## a-Ga2O3, O atom (bonded to 3 Ga; 3.08 Å from the defect) at an O vacancy holding one H (charge +1; as H on metal; the missing O was bonded to 4 Ga; nearest metals Ga at 1.8 Å, Ga at 2.1 Å, Ga at 2.2 Å, Ga at 2.3 Å and Ga at 3.4 Å)
LAK on r2SCAN geometries results
remark: such values missed their lab check; a learned potential made the glass
¹⁷O quadrupole coupling C_Q (eQV_zz/h): 5.40 MHz

## InGaZnO4 in a low-density amorphous state at 4.75 g/cm³, O atom (bonded to 1 In and 2 Ga at 1.81 to 2.21 Å), defect-free, quenched sample 1
LAK on r2SCAN geometries results
remark: such values missed their lab check; a learned potential made the glass
¹⁷O quadrupole coupling C_Q (eQV_zz/h): 4.75 MHz

## In-Ga-O in the amorphous phase (In:Ga at. ratio 3:1), O atom (bonded to 2 In and 1 Ga; 3.11 Å from the defect) at an O vacancy (charge +2; the missing O was bonded to 2 In and 1 Ga; nearest metals In at 2.4 Å, In at 2.5 Å, Ga at 3.0 Å, In at 3.2 Å and Ga at 3.4 Å)
HSE06 on r2SCAN geometries results
remark: such values missed their lab check; a learned potential made the glass
¹⁷O quadrupole coupling C_Q (eQV_zz/h): 4.31 MHz

## amorphous InGaZnO_x (In/Ga/Zn molar ratio 4/2/3), O atom (bonded to 2 In and 2 Zn; 2.46 Å from the defect) at an O vacancy holding one H (charge -1; as H on metal; the missing O was bonded to 2 In and 1 Zn; nearest metals In at 1.7 Å, In at 2.1 Å, Zn at 2.1 Å, In at 3.4 Å and In at 3.5 Å)
LAK on r2SCAN geometries results
remark: such values missed their lab check; a learned potential made the glass; metals trap two of the electrons, and in HSE06 such forms are almost never as stable as charge +1
¹⁷O quadrupole coupling C_Q (eQV_zz/h): 2.84 MHz